DFT results

With DFT (PBEsol), we obtain for PbSi2CGe2 in P3m1 a formation energy from the elements of 0.4 eV per atom.
With PET-OMat-S (machine-learned potential), we obtain for MgPt2Ti2 in Immm a formation energy from the elements of -0.7 eV per atom.
Calculations on PtS6VZr in P3m1 with DFT-LDA (remark: doubtful: it includes the strain energy of another functional's geometry) yield a formation energy from the elements of -1.0 eV per atom.
With SevenNet-0 (machine-learned potential), we obtain for In7Sn3 in C2/m (remark: doubtful: it relaxed to a cell whose proportions differ from the given one's by over 8%) a formation energy from the elements of 0.0 eV per atom.
With DFT (PBEsol), we obtain for O5Sr4Zn in I4 a formation energy from the elements of -2.4 eV per atom.
With MACE-MPA-0 (machine-learned potential), we obtain for Nb3Mo4Cu in I4/mmm a formation energy from the elements of 0.1 eV per atom.
Calculations on Ga4AlAs5 in R3m with PET-MAD-S 1.6+D3(BJ) (machine-learned potential) yield a formation energy from the elements of -0.5 eV per atom.
With DFT (PBEsol), we obtain for F6MgSi in R-3 a formation energy from the elements of -3.4 eV per atom.
Calculations on LiS2Y in I41/amd with WC yield a formation energy from the elements of -2.0 eV per atom.
With MACE-MPA-0 (machine-learned potential), we obtain for Ge3La2Rh4Zn in P-4m2 a formation energy from the elements of -0.9 eV per atom.
Calculations on B6HfZr2 in P6/mmm with HSE06 hybrid DFT yield a formation energy from the elements of -1.1 eV per atom.
Calculations on Sb3Sc4Se in Pmm2 with r2SCAN+SOC yield a formation energy from the elements of -1.3 eV per atom.
Calculations on TlSbF6 in C2/m with DFT (PBEsol) yield a formation energy from the elements of -2.2 eV per atom.
Calculations on CuGeSb in P213 with DFT-LDA (remark: doubtful: it includes the strain energy of another functional's geometry) yield a formation energy from the elements of 0.1 eV per atom.
With MS1, we obtain for Mg2Si2Y in I4/mmm a formation energy from the elements of -0.3 eV per atom.
Calculations on AuZr in P4/nmm with HSE06 hybrid DFT yield a formation energy from the elements of -0.6 eV per atom.
Calculations on Al2Co in P-62m with PET-OMat-S (machine-learned potential) yield a formation energy from the elements of -0.4 eV per atom.
With PET-OMat-S (machine-learned potential), we obtain for TiW6Ga in Amm2 a formation energy from the elements of 0.0 eV per atom.
Calculations on L12 Ir3Nb with HSE06 hybrid DFT yield a formation energy from the elements of -0.8 eV per atom.
Calculations on Mo2Ru4Si5Ti in I4/mmm with rMS-RPBEl yield a formation energy from the elements of -0.6 eV per atom.
Calculations on In4AlAs4Sb in R3m with HSE06 hybrid DFT yield a formation energy from the elements of -0.3 eV per atom.
With r2SCAN meta-GGA, we obtain for ordered CdS0.25Se0.75 in R3m a formation energy from the elements of -0.8 eV per atom.
With DFT-LDA, we obtain for Mo4S3SeTe4 in P3m1 (remark: doubtful: it includes the strain energy of another functional's geometry) a formation energy from the elements of -0.6 eV per atom.
With WC, we obtain for As4Cu2Mg2Sr3 in P-3m1 (remark: doubtful: it includes the strain energy of another functional's geometry) a formation energy from the elements of -0.9 eV per atom.